| Formula | Symmetry | System | experimental value | Theory | Remark | Result |
|---|---|---|---|---|---|---|
| CH₂CO on the (0001) surface of ruthenium | - | - | - | detailed balance with unit sticking on r2SCAN+rVV10//rev-vdW-DF2 | the same calculation in rev-vdW-DF2 missed its lab check on binding energies | log10 of the rate constant for desorption in s⁻¹ at 200 °C -6.6; log10 of the rate constant for desorption in s⁻¹ at 300 °C -2.4; log10 of the rate constant for desorption in s⁻¹ at 400 °C 0.5 |
| gas-phase reaction Bi(OMe)3 → Bi(OMe)2 + OMe | - | - | - | a collision-limit estimate on ωB97M-V//PBE0-D3(BJ) | not checked against measurements | upper-bound log10 k(p→∞) at 200 °C, with k in s⁻¹ -9.9; upper-bound log10 k(p→∞) at 300 °C, with k in s⁻¹ -4.9; upper-bound log10 k(p→∞) at 400 °C, with k in s⁻¹ -1.4 |
| BeO | P6₃mc | slip by 1/3[-12-10] on (10-10), slip between atomic layers 1.55 Å apart, 2% in-plane biaxial compression | - | HSE06 on r2SCAN geometries | not checked against measurements | γ_us (normal and lateral relaxation) 2482 mJ/m² |
| the Ni adatom on Ni/Si-terminated fluorite NiSi2(331) | - | ideal cut, lowest-energy termination | - | PBEsol + transition-state theory with r2SCAN vibrations | the same calculation in r2SCAN missed its lab check on pure metals' adatoms; a lower path may exist; this ideal face wouldn't be stable in equilibrium | lg D_defect (D in cm²/s, 300 °C, along [-110]) -16.8 |
| Pd₅Cu₅B₂ | F-43m | geometry optimized at the r²SCAN level | - | HSE06 + Boltzmann transport with a constant mean free path | not checked against measurements | orbital MR (B ⊥ I, Bλ = 100 T nm, three-axis average) 4.4 %; orbital MR (B ⊥ I, Bλ = 1000 T nm, three-axis average) 73 %; longitudinal orbital MR (three-axis average, field × mean free path = 100 T nm) 0.98 %; longitudinal orbital MR (three-axis average, field × mean free path = 1000 T nm) 11 % |
| non-polar orthorhombic (Pbcn) HfO₂ with Si on 3.12% of the cation sites and uncompensated vacancies on 3.12% of the O sites | - | fully relaxed, single Hf₃₁SiO₆₂ SQS | - | PBEsol | not checked against measurements | smallest pseudocubic lattice constant 4.905 Å; length of the middle pseudocubic axis 5.167 Å; longest pseudocubic lattice parameter 5.692 Å |
| (0001)-oriented α-quartz (SiO₂) with surface fluorine at an areal density of 9.7 atoms/nm² | - | etch step (*O)2SiF2 + CF2(g) → (*O)SiF2-CF2-*O (CF2 inserting into the Si-O back bond), computational cell spanning 1.44 nm² in the surface plane | - | HSE06-D3(BJ)//r2SCAN+rVV10 with a ωB97M-V cluster correction | not checked against measurements | E_ads of the reactant (negative if bound) -0.20 eV; E(product) − E(separated reactants) -0.34 eV |
| gaseous Cu(NH2)⁺ | - | doublet, cation of: amidocopper | - | ωB97X-D3(BJ) | - | copper–nitrogen distance 1.872 Å |
| a-ZrO₂ | - | reaction Zr-O + NH3 → Zr-NH2 + H-O of one molecule with one Zr-O bond, pre-reactive complex, one site selected for low E_TS: d(Zr–O) = 2.02 Å, CN(attacked Zr) = 6 O, CN(leaving O) = 3 Zr, angles to the bond 130° and 132° | - | r2SCAN+rVV10 | a learned potential made the glass; other bonds change too | Bader charge on the attacked Zr atom 2.62 e; q_Bader(leaving O) -1.34 e; Bader charge on the N atom of the molecule -1.38 e; transferred-H Bader charge 0.42 e |
| diamond cubic Si | - | Ga–vacancy pair, in the lowest-energy configuration along its migration path | - | r2SCAN | this method missed its lab check | relaxation volume ΔV_rel of the 0 charge state -7.1 Å3 |
| α-Al₂O₃ | R-3c | Al-site Ba, charge state -1, off-center Ba, free-carrier scattering neglected, defect concentration 1×10²⁰ cm⁻³, directionally averaged | - | PBEsol (partly with r2SCAN force constants) + T-matrix and Boltzmann transport | the same calculation in r2SCAN missed its lab check on dopants that give free carriers; the defect's scattering is probably a little low | LTC at 300 K with the defect modelled solely by changes in interatomic force constants 29.7 W m-1 K-1 |
| gaseous GeMe3(StBu)⁻ | - | doublet, anion of: (tert-butanethiolato)trimethylgermane | - | ωB97X-D3(BJ) | the ion is at best metastable | largest C–Ge–S bond angle 158 deg |
| dissociation step *CH₃N(CH₂)CH₂C(CH₃)(O)O → *CH₃N(CH₂)CH₂ + *CH₃C(O)O on the (111) facet of Cu | - | - | - | harmonic transition-state theory on optB88-vdW//rev-vdW-DF2 | the same calculation in rev-vdW-DF2 missed its lab check on barriers | log10 of the forward rate coefficient in s⁻¹ at 200 °C 8.5; log10 of the forward rate coefficient in s⁻¹ at 300 °C 9.5; log10 of the forward rate coefficient in s⁻¹ at 400 °C 10.2; log10 of the site-normalized backward rate constant in s⁻¹ at unit coverages, 300 °C 3.2 |
| Nb | Im-3m | fully relaxed (112)[-1-11] shear deformation | - | r2SCAN | - | separation of the neighboring niobium atoms pulled apart most when sheared to 0% strain 3.303 Å; separation of the neighboring niobium atoms pulled apart most when sheared to 1.4% strain 3.310 Å |
| CoSi₂ | Fm-3m | Si-site vanadium | - | RPBE + defect scattering theory | not checked against measurements | dρ_0/dc (c → 0) 9.86 μΩ cm per at.% |
| Si₃N₄ | - | recoiling Si atom, β-Si₃N₄ crystal structure, CN = 4 (N), 182-atom box at 0 K, knocked away from a bond partner at ca. 3° to their bond axis, 68° from a direct hit on a bonded neighbour, inclined 87° to c, N atom 4.8 Å downrange at a lateral offset of 1.4 Å, single run with E_PKA = 39.1 eV | - | r2SCAN molecular dynamics | - | potential energy increase ΔU with respect to the ideal lattice after 37.49 fs 27.41 eV; potential energy increase ΔU with respect to the ideal lattice after 56.47 fs 30.57 eV; potential energy increase ΔU with respect to the ideal lattice after 82.12 fs 30.21 eV; potential energy increase ΔU with respect to the ideal lattice after 124.63 fs 27.38 eV; potential energy increase ΔU with respect to the ideal lattice after 185 fs 26.41 eV |
| adsorbate-free m-HfO₂(001) | - | etch step CF3I(g) → CF3 (on 1 O) + I (on 2 Hf) (CF3I breaking its C-I bond), simulation cell with a 1.06 nm² cross-section parallel to the surface | - | r2SCAN+rVV10 | the surface is metastable, as it has a lower form | ZPE(TS) − ZPE(adsorbed state) -0.03 eV; zero-point energy correction to the transition-state energy, relative to the separated reactants -0.02 eV; zero-point energy correction to the pre-reaction adsorption energy 0.02 eV; ΔZPE of reaction (separated reactants → product) 0.07 eV |
| Ag | Fm-3m | In-Rh pair (In on Ag's site and Rh on Ag's site), 108-site supercell, 5.05 Å apart, on lattice sites 5.03 Å apart, sharing 2 host neighbours | - | r2SCAN | - | excess relaxation volume of the pair over the two separated defects combined 0.4 Å3; greatest distance moved by a host atom 0.05 Å; q_Bader(In) 0.47 e; minimum In-Ag distance 2.92 Å; distance of the indium atom from its nominal lattice position 0.00 Å; q_Bader(Rh) -0.23 e |
| Al₂Ti | Cmmm | native Ti interstitial, with b the longer of the a and b axes | - | PBEsol + transition-state theory with r2SCAN vibrations | the same calculation in r2SCAN missed its lab check on diffusion in compounds; a lower path may exist | lg D of the migrating defect in the [010] direction (b axis), D in cm² s⁻¹, 300 °C -16.5 |
| gas-phase reaction WHF⁻ → WF⁻ + H | - | - | - | ωB97M-V//ωB97X-D3(BJ) | not checked against measurements; a ground state's spin is unsure | dissociation energy (T = 0 K) 3.02 eV |
| Nb2AlC MAX phase | P63/mmc | - | a = 3.1, c = 13.8 Å (MAX phase) | RPBE | - | lattice parameter a 3.1332 Å; cell parameter along the c axis 14.0177 Å |
| H-covered Si(001)-2×1, with one P atom just under the site | - | reaction GeH4(g) + H* → GeH3* + H2(g) (exchange with a surface group; the molecule's Ge atom gives one of its own H atoms to the leaving group, and takes the surface's) at a surface Si atom, 2.36 nm² cell | - | HSE06-D3(BJ)//r2SCAN+rVV10 | not checked against measurements; its electronic state is in doubt; the saddle covers only part of the step | surface reaction barrier from the adsorbed reactant, E_act 2.17 eV; E_TS relative to separated reactants 1.86 eV; overall barrier height, largest energy difference between any state and a later, higher one, counting desorption 2.17 eV |
| RuAl(100) surface reaction C₂H₅* → C₂H₄* + H* (Al-terminated slab, 9.3 at./nm² of preadsorbed Al) | - | 1.07 nm² of surface per periodic cell | - | RPBE//rev-vdW-DF2 | not checked against measurements | reaction energy with each species adsorbed separately 0.71 eV |
| the gas-phase reaction NbF4(NH2) → NbF4 + NH2 | - | - | - | ωB97M-V//PBE0-D3(BJ) | not checked against measurements | ΔH_diss(298 K) of the bond 340.3 kJ/mol; Gibbs free energy of reaction at 298 K and 1 bar 290 kJ/mol; Gibbs free energy of reaction at 500 K and 1 bar 256 kJ/mol; Gibbs free energy of reaction at 700 K and 1 bar 223 kJ/mol |
| Ce-doped t-ZrO₂ (P42/nmc, 6.25% Ce on cation sites) | - | Zr₃₀Ce₂O₆₄ SQS supercell, one configuration, matched to the polar phase's (001) plane at -2% biaxial strain, own lowest-energy orientation | - | r2SCAN | the same calculation in r2SCAN+rVV10 missed its lab check | orientationally averaged static dielectric constant, clamped cell 41.6; strain-clamped static relative permittivity normal to the film, fourfold axis perpendicular to the film normal 56.3; smallest principal value of ε_r^S (static) 19.6; middle principal static relative permittivity at fixed strain 49.0; largest principal static dielectric constant at fixed strain 56.3 |
| bare W(110) surface | - | reaction Si(OH)(OtBu)3 → Si(OH)(OtBu)2* + OtBu* (Si(OH)(OtBu)3 = tris(tert-butoxy)(hydroxy)silane), cell footprint 1.13 nm² | - | RPBE//r2SCAN+rVV10 | not checked against measurements | reaction energy before product desorption, relative to the separated reactants, with the surface annealed 0.24 eV |
| the aqueous cleavage of the Sn-O bond of Sn(OH)3-OSn(OH)3 (a cluster model of SnO2) by water | - | 4 further explicit waters, in pure water, hydrolysis | - | LC-ωPBE-D3(BJ)/SMD//B3LYP-D4 | this method missed its lab check; the change with temperature is unreliable; the metal has fewer neighbors than in many solids, so may react far more easily than its film; the metal may hold too few waters; ωB97M-V's barriers on metals are below measured ones; forms with a further bridge, which can be much lower, were left out | log₁₀(k_TST/s⁻¹) per bond (pure H₂O, 80 °C) 6.1; log₁₀(k_TST/s⁻¹) per bond (pure H₂O, 160 °C) 7.3 |
| non-crystalline InGaZnO₄ formed by cooling at 3 kelvin per picosecond | - | In atom (with a share of the trapped electrons; neighbours O at 2.07, 2.15, 2.25 and 2.35 Å; nearest metal In at 2.80 Å; 2.66 Å from the defect) at interstitial H (charge -1; as a hydroxyl; nearest metals Ga at 2.4 Å, Ga at 2.5 Å, Zn at 2.5 Å, Ga at 2.6 Å and In at 2.7 Å) | - | r2SCAN ΔSCF | not checked against measurements; a learned potential made the glass; metals trap two of the electrons, and in HSE06 such forms are almost never as stable as charge +1; includes a lasting rearrangement of the glass; without the cell's charged background, about 0.2 eV higher per unit of positive charge | In 3d BE shift vs. mean In BE of the defect-free film -0.34 eV |
| MoOF₂ on the (110) surface of molybdenum | - | - | - | optB88-vdW//rev-vdW-DF2 | the same calculation in rev-vdW-DF2 missed its lab check; some starts fell apart, so it may be short-lived | adsorption energy, with more negative values meaning stronger binding -4.44 eV; ΔE_f [Mo(s), HF(g), H₂O(g), H₂(g) reference] -3.35 eV |
| the aqueous reaction CH3C(O)OOH + GeH(GeH3)(SiH3)2 → CH3COOH + GeH(SiH3)2(OGeH3) | - | undissociated molecules at 1 mol/L in pure water, no explicit solvent | - | LC-ωPBE-D3(BJ)/SMD//B3LYP-D4 | checked against only a few measurements | free-energy change ΔG from reactants to products at 25 °C -332.0 kJ/mol |
| gas-phase dissociative ionization e⁻ + GeCl2(thf) → GeCl2⁺ + THF + 2 e⁻ | - | thf: tetrahydrofuran | - | PBE0-D3(BJ)//ωB97X-D3(BJ) | not checked against measurements | thermodynamic threshold energy at 0 K 10.81 eV |
| bare bixbyite In2O3(111) | - | reaction InCl3(PEt3)* + 3 H* (on O) → In vacancy holding 3 H + InCl3(PEt3)(g) at a top In atom (originally bonded to 5 O), 1.78 nm² cell | - | r2SCAN+rVV10 | not checked against measurements; a state may be metastable; the last uptake includes an O atom's return to its site | energy to desorb the etch product 2.93 eV |